Formula & Space group & System & Functional & Volume [Å³ per atom] \\
\hline
CaTaNO2 & I4/mcm & - & GAM & 13 \\
MgHgZn$_{2}$Te$_{4}$ & Ama2, #40 & - & PBEsol & 31 \\
Cs$_{2}$MoI$_{3}$Br$_{3}$ & P$\bar{3}$m1, #164 & -1% biaxial strain in the (0001) plane & PET-OMat-S (machine-learned potential) & 42 \\
HfZr$_{2}$TiO$_{8}$ & C222, #21 & - & MACE-MPA-0 (machine-learned potential) & 14 \\